Crystal; Space group; System; Functional; Remark; Result
RhPtCa₂O₆; C2/m; -; r2SCAN; -; "root-mean-square displacement of rhodium atoms along a at 298 K 0.054 Å; √⟨u_b²⟩ of Rh at 298 K 0.050 Å; Rh c-axis RMS displacement at 298 K 0.052 Å; root-mean-square displacement of oxygen atoms along a at 298 K 0.070 Å; √⟨u_b²⟩ of O at 298 K 0.072 Å; O c-axis RMS displacement at 298 K 0.071 Å"
Zn2MnS3; Cc; -; r2SCAN; -; mass-specific isochoric heat capacity at 298 K 0.480 J g⁻¹ K⁻¹
Cd3BeTe4; I-42m; electrons; HSE06+SOC; -; "Seebeck coefficient at 300 K and a carrier concentration of 1e+18 cm⁻³ -236 μV K⁻¹; Seebeck coefficient at 300 K and a carrier concentration of 1e+19 cm⁻³ -83 μV K⁻¹; Seebeck coefficient at 300 K and a carrier concentration of 1e+20 cm⁻³ -24 μV K⁻¹"
Na₃SbO₃; I4̄3m; -; r2SCAN; signs depend on the cell's orientation; piezoelectric constant d14 -1.2 pC/N